Calculated properties

A neutral Te vacancy (site 1 of 5) in Hg4ZnTe5 (space group Cm) (30-atom cell, from the pure elements) was studied in DFT (PBEsol) (remark: doubtful), where its E_f equals 1.52 eV.

A Sb-for-Sn substitution (site 1 of 2) in ordered Sn0.2Ge0.8 (space group Cm) (sublattice concentration 1/6) was studied in DFT (PBE), where its substitution energy equals 0.35 eV.

a (11-20)-oriented 2H delafossite silver cobalt oxide surface (5.7 Å slab) was studied in DFT-LDA (remark: doubtful: it includes the strain energy of another functional's geometry), where its surface energy per unit area equals 1.86 J/m².

The (010) surface of NaCoF4 (space group Cmmm) (10.7 Å film) was studied in PBEsol+U, where its surface energy per unit area equals 0.24 J/m².

A neutral vacant O site (next to 3 Cd and 1 Zn) in CdZn2O3 (space group P6_3mc) (vs. pure elements, 48 atoms/cell) was studied in DFT (r2SCAN), where its E_f equals 2.29 eV.

Within rev-vdW-DF2, an ultrathin sheet of CrPCl (space group P3m1) (1L) (remark: doubtful) is found to have an IP of 6.41 eV.

Within DFT-LDA, LiBi (space group P4/mmm) is found to have an electronic density of states near the Fermi level (within about 0.2 eV) of 0.328 states/eV per atom and a Fermi velocity averaged over the Fermi surface of 13.09 10⁵ m/s.

Within DFT (PBEsol), a (110)-oriented ordered Hf0.5Ti0.5C surface (space group P4/mmm) (4.5 Å slab) (remark: doubtful) is found to have an electronic density of states near the Fermi level (within about 0.2 eV) of 0.102 states/eV per atom.